Simulation summary

formula; space group; case; functional; result
InGaP₂; P3m1; +1% axial strain in the [0001] direction; DFT (PBEsol); "lattice constant a 3.975 Å; lattice constant c 6.655 Å; density 4.494 g/cm³; mean distance to the nearest neighbour 2.412 Å; shortest distance from In to its first shell of neighbours 2.495 Å; longest distance from In to its first shell of neighbours 2.556 Å"
Zn₄SeS₃; P4̄3m; under 10 GPa; DFT (PBEsol); "lattice constant a 5.242 Å; density 5.035 g/cm³; mean distance to the nearest neighbour 2.260 Å; shortest distance from S to its first shell of neighbours 2.249 Å; longest distance from S to its first shell of neighbours 2.249 Å; change in volume -9.979 %"
HfZrC2O8; I-4m2; at 3 GPa; DFT (PBEsol); "lattice constant a 6.349 Å; lattice constant c 5.429 Å; density 6.401 g/cm³; mean distance to the nearest neighbour 1.519 Å; shortest distance from O to its first shell of neighbours 1.394 Å; longest distance from O to its first shell of neighbours 1.394 Å"
IrCu₃Al₈; C222; (001) biaxial strain, ε = +3%; r2SCAN meta-GGA; "lattice constant a 5.006 Å; lattice constant b 8.720 Å; lattice constant c 8.349 Å; density 5.455 g/cm³; mean distance to the nearest neighbour 2.555 Å; shortest distance from Ir to its first shell of neighbours 2.503 Å"
AlB₃N₄; P6̄m2; under 4 GPa; r2SCAN+D3(BJ); "lattice constant a 2.684 Å; lattice constant c 12.48 Å; density 2.461 g/cm³; mean distance to the nearest neighbour 1.550 Å; shortest distance from B to its first shell of neighbours 1.550 Å; longest distance from B to its first shell of neighbours 1.550 Å"
Ta5RuN6; R3; at 6 GPa; DFT (PBEsol); "lattice constant a 5.361 Å; lattice constant c 17.84 Å; density 12.22 g/cm³; mean distance to the nearest neighbour 1.979 Å; mean distance from the Ru site to its 4 nearest neighbours 2.071 Å"
TaNb₃N₄; R3̄m; under 2.5 GPa; r2SCAN meta-GGA; "lattice constant a 3.114 Å; lattice constant c 30.40 Å; density 10.06 g/cm³; mean distance to the nearest neighbour 2.187 Å; shortest distance from N to its first shell of neighbours 2.169 Å; longest distance from N to its first shell of neighbours 2.231 Å"
Fe₃RhCo₂; Pmma; +1.6% axial strain in the [001] direction; DFT (PBE); "lattice constant a 5.764 Å; lattice constant b 2.879 Å; lattice constant c 8.866 Å; density 8.767 g/cm³; mean distance to the nearest neighbour 2.491 Å; shortest distance from Co to its first shell of neighbours 2.454 Å"